Computed values

With r2SCAN+rVV10, we obtain for CeGaTe2 [P2_1/m] a volume of 28.7 Å³/atom.

With DFT (r2SCAN), we obtain for Zr5Rh6In [Immm] a volume of 17.5 Å³/atom.

With DFT (r2SCAN), we obtain for La5Ni2Au2 [Cmce] a volume of 26.7 Å³/atom.

With DFT (r2SCAN), we obtain for Y2Pt4CuP3 [P-4m2] a volume of 16.9 Å³/atom.

Calculations on Ni3Pt2 [Fdd2] with DFT (r2SCAN) yield a volume of 12.8 Å³/atom.

Calculations on Fr2PdBi2 [Cmcm] with r2SCAN+rVV10 yield a volume of 41.6 Å³/atom.

With r2SCAN+rVV10, we obtain for Rb2NpCl8 [P-1] a volume of 31.2 Å³/atom.

With DFT (r2SCAN), we obtain for TaNbRh2 [P4/mmm] a volume of 15.6 Å³/atom.

Calculations on BaNiZr2N4 [Cmcm] with DFT (r2SCAN) yield a volume of 13.6 Å³/atom.

Calculations on AgBiSe3 [Cmcm] with r2SCAN+rVV10 yield a volume of 25.4 Å³/atom.

With r2SCAN+rVV10, we obtain for Na2Sr3PaSe6 [C2/m] a volume of 28.2 Å³/atom.

Calculations on CaAuInAl [Amm2] with DFT (r2SCAN) yield a volume of 21.7 Å³/atom.

With r2SCAN+rVV10, we obtain for C12H14CdCl2N2 [P21/c] a volume of 10.2 Å³/atom.

Calculations on GaTeSe2 [Pm] with r2SCAN+rVV10 yield a volume of 29.1 Å³/atom.

Calculations on SrZr3N4 [P6_3/mmc] with DFT (r2SCAN) yield a volume of 13.2 Å³/atom.

Calculations on K3Pa2NpSe6 [C2/m] with r2SCAN+rVV10 yield a volume of 29.3 Å³/atom.